crystal	symmetry	system	functional	remark	result
cubic perovskite lead zirconate	-	-	MACE-MPA-0 (machine-learned potential)	-	highest Γ-point phonon frequency of the simulation cell 792.5 cm⁻¹
monoclinic MgSnO2	P21/m	-	PBE+D3(BJ)	-	ΔHf -1.73 eV/atom
monoclinic ordered Sb2Se0.5S2.5	Cm	-	PBE+D3(BJ)	-	ΔHf -0.33 eV/atom
monoclinic SnSi4C3Ge2	Cm	neutral carbon-on-germanium antisite (3-fold site), 30-atom cell	LDA	-	average DOS within approximately ±0.4 eV of the Fermi level 0.119 states/eV per atom
rhombohedral ordered Ga0.4Al0.6As(11-20) surface	R3m	8.1 Å film	LDA	-	CBM depth below vacuum 4.17 eV
HfZr3O8	I-42m	-	PBEsol	-	mean atomic volume 11.0 Å³/atom
Hf2Zr2S3Se5	P3m1	-	MACE-MPA-0+D3(BJ) (machine-learned potential)	-	Hill shear modulus 23.88 GPa; Hill Young's modulus EH 58.76 GPa; elastic stiffness constant C11 124.9 GPa; elastic stiffness constant C12 20.56 GPa; elastic stiffness constant C13 8.53 GPa; elastic stiffness constant C33 44.41 GPa
hexagonal Ba2AgAuBi2	P-6m2	-	LDA	-	unit-cell parameter a 4.852 Å
monoclinic ordered Ga0.4Al0.6P0.6As0.4(010) surface	Cm	3.9 Å film	PBE	-	CBM depth below vacuum 3.56 eV
trigonal Cs2Pb2Sn2O7	P-3	-	MACE-MPA-0 (machine-learned potential)	-	mean atomic volume 24.4 Å³/atom
body-centered cubic tantalum(110) surface	-	13.9 Å film	rSCAN	-	average DOS within approximately ±0.2 eV of the Fermi level 1.174 states/eV per atom
monoclinic PtSSe	C2/m	bromine atom occupying a sulfur lattice site, 1 in 12	SevenNet-0 (machine-learned potential)	doubtful: it includes the strain energy of another functional's geometry	ΔE_sub 0.08 eV
triclinic ordered MgGe0.5Sn0.25Si0.25N2	P1	-	PBE	-	me* 0.26 m0
orthorhombic Hf2Al3	Fdd2	-	LDA	doubtful: it includes the strain energy of another functional's geometry	ΔHf -0.43 eV/atom
monoclinic FeCo2Pd3	Cm	-	SevenNet-0 (machine-learned potential)	doubtful: it relaxed to a cell whose proportions differ from the given one's by over 8%	compression modulus 135 GPa
Hg2GeO4	Fddd	sheet, 2 layers	PBE+D3(BJ)	-	CBM depth below vacuum 4.50 eV